DFT results

With r²SCAN, we obtain for an In atom (bonded to 6 O at 2.06 to 2.47 Å) in amorphous In-Ga-Zn-O (In:Ga:Zn = 2:1:3) (defect-free, quenched sample 6) (remark: such values missed their lab check, which had only other elements; a learned potential made the glass; the sign means little, as η is near 1) a ¹¹⁵In quadrupolar coupling constant C_Q of 360 MHz and an electric field gradient asymmetry parameter of 0.94. Calculations on an O atom (bonded to 3 Ga at 1.84 to 2.04 Å) in amorphous-phase Ga2O3 (defect-free, quenched sample 5) with r²SCAN (remark: such values missed their lab check; a learned potential made the glass) yield a NQCC C_Q for ¹⁷O of 5.64 MHz and an electric field gradient asymmetry parameter of 0.32.